Calculated properties

| Crystal | Case | Method | Shortest bond from adsorbate C to surface Ru [Å] | Longest Ru-C bond length within the adsorbate [Å] | Longest C-C bond length within the adsorbate [Å] |
|---|---|---|---|---|---|
| Ru(C6H6)(chd) adsorbed on Ru(0001) precovered with 3.8 NH per nm² | 1.59 nm² cell, chd: 1,3-cyclohexadiene | rev-vdW-DF2 | 2.24 | 2.33 | 1.54 |